Computed values

CuPd<sub>2</sub>Ca<sub>2</sub> in Immm, orthorhombic, neutral missing palladium atom (VPd), 30-atom simulation cell, with respect to the elemental phases by r²SCAN+SOC (remark: doubtful: it includes the strain energy of another functional's geometry) -> formation energy 1.90 eV
Cu<sub>3</sub>AsSe<sub>4</sub> in Pmn2<sub>1</sub>, orthorhombic, neutral missing copper atom (VCu) (site 1 of 2), 32-atom simulation cell, with respect to the elemental phases by DFT-HSE06 (remark: doubtful: it includes the strain energy of another functional's geometry) -> formation energy 0.89 eV
GeTiTe<sub>3</sub>, neutral tellurium antisite on the titanium site (TeTi) in a sheet, 30-atom simulation cell, with respect to the elemental phases by DFT-PBEsol -> formation energy 2.38 eV
Pt2GeSi in P21/m, neutral N interstitial, 32-atom cell, from the pure elements by DFT-PBEsol -> formation energy 1.94 eV